Calculated properties

We ran ωB97X-D3(BJ) on gaseous RuI(CO)2 (name: dicarbonyliodoruthenium) and found that its ruthenium–iodine distance is 2.566 Å, its minimum center–ligand bond length r(Ru–C) is 1.824 Å, its maximum Ru–C distance (central atom to ligand) is 1.886 Å, its ∠C–Ru–C is 88 degrees, its θ_min(C–Ru–I) is 107 degrees and its maximum C-Ru-I angle is 165 degrees.
We ran ωB97X-D3(BJ) on gaseous RuI4⁻ (sextet, anion of: ruthenium tetraiodide) (remark: a ground state's spin is unsure) and found that its central atom–ligand distance d(Ru–I) is 2.612 Å, its θ_min(I–Ru–I) is 109 degrees and its largest ∠I–Ru–I is 110 degrees.
When gaseous RuI(CO)3⁺ (singlet, cation of: tricarbonyliodoruthenium) is calculated with ωB97X-D3(BJ), the ruthenium–iodine distance is 2.482 Å, the minimum center–ligand bond length r(Ru–C) is 1.866 Å, the maximum Ru–C distance (central atom to ligand) is 1.981 Å, the θ_min(C–Ru–C) is 90 degrees, the largest ∠C–Ru–C is 92 degrees and the θ_min(C–Ru–I) is 101 degrees.
When gaseous RuI(CO)4⁺ (singlet, cation of: tetracarbonyliodoruthenium) is calculated with ωB97X-D3(BJ), the ruthenium–iodine distance is 2.554 Å, the minimum center–ligand bond length r(Ru–C) is 1.870 Å, the maximum Ru–C distance (central atom to ligand) is 2.001 Å, the θ_min(C–Ru–C) is 90 degrees, the largest ∠C–Ru–C is 171 degrees and the θ_min(C–Ru–I) is 85 degrees.